FeAlGe [I4mm] | WC | net magnetic moment: 0.33 μB/atom
MgCdHgSe3 [C2221], constrained to the MgCdHgS3 lattice | r²SCAN | elastic Debye temperature: 172.5 K
LuPtC2 [P4/nmm] | mBEEF (remark: doubtful: it includes the strain energy of another functional's geometry) | formation energy: -0.12 eV/atom
FeIr2Rh [I-4m2] | PBEsol (remark: doubtful) | magnetocrystalline anisotropy (positive for an easy axis): -1.924 meV/atom | magnetocrystalline anisotropy per volume (positive for an easy axis): -23.22 MJ/m³
SnCl2F [I4/mmm], at 2 GPa | HSE06 | mean electron effective mass: 0.29 m_e
Cs2CeCl6 [P-3m1] | SG4 | elastic constant C33: 14.11 GPa | elastic constant C44: 3.01 GPa | Poisson's ratio (Hill average): 0.285 | longitudinal speed of sound in a polycrystal: 2.132 km/s | transverse speed of sound in a polycrystal: 1.169 km/s | elastic Debye temperature: 120.7 K
CdHgSeTe [R3m] | r²SCAN | calculated band gap: 0.00 eV
Cu4GaGe3 [R3] | SevenNet-l3i5 (machine-learned potential) | formation energy: 0.09 eV/atom
AgZn5 [P-62m] | HSE12s | lowest optical phonon at the zone centre (negative if imaginary): 96.27 cm⁻¹
LuCoAl2 [Cmcm] | r²SCAN | formation energy: -0.52 eV/atom
Ag2NiPbO4 [P2/m] | HSE06 (remark: not the ground state) | net magnetic moment: 0.25 μB/atom
MoW3Rh8 [Cm], Cm site ordering | PBEsol | density of states within about 0.4 eV of the Fermi level: 0.739 states/eV per atom
K3MoTe4 [I-43m] | PBEsol+DMFT | largest lasting moment of a d shell in the paramagnet: 0.903 μB | largest instantaneous moment of a d shell: 1.972 μB | mass enhancement of the quasiparticles: 1.608
Sc3Cu4 [I4/mmm] | PBEsol | transverse speed of sound in a polycrystal: 2.616 km/s | elastic Debye temperature: 346.2 K
Ca2CuF8 [C2/m], biaxial ε∥ = +3%, (010) plane | PBEsol | net magnetic moment: 0.09 μB/atom
Ta8Ni [I4/mmm] | PBEsol | volume: 16.9 Å³/atom
Tl2FeF5 [P4/mmm] | r²SCAN | formation energy: -2.30 eV/atom
C8H7SbTe2 [P21] | r2SCAN+SOC | calculated smallest direct gap: 0.719 eV
GeBi2Te4 [R-3m], (10-10) in-plane biaxial strain of +2%, no out-of-plane cell relaxation | r2SCAN+rVV10 | mean electron effective mass: 0.13 m_e
Ga5N3P2 [R3m] | r²SCAN | density of states within about 0.2 eV of the Fermi level: 0.042 states/eV per atom
Sr2Pd4As3Pb [P-4m2] | PBEsol | volume: 20.6 Å³/atom
barium orthothiosilicate [Ama2] | PBEsol | formation energy: -1.63 eV/atom
TiSn2NbSe8 [P3m1] | r2SCAN+D3(BJ) | volume: 24.2 Å³/atom
La3Pd4Ga4 [Immm] | PBEsol | volume: 20.7 Å³/atom